Compound; Case; Functional; Remark; Bond length C-H [Å]; Bond length C-C [Å]; Bond length C-Mg [Å]; Height above the adsorbate-free surface's top heavy atom [Å]
clean (110)-oriented RuAl surface; "C atom (in C5H5Mg; bonded to H, 2 C and Mg; one of 5 alike) of reacted MgCp2 (split into C5H5Mg (on Al and Ru) and C5H5 (on Ru)), coverage 1.00 × 10¹⁴ cm⁻²"; r2SCAN+rVV10; other products may be lower; 1.08; 1.42; 2.35; 4.0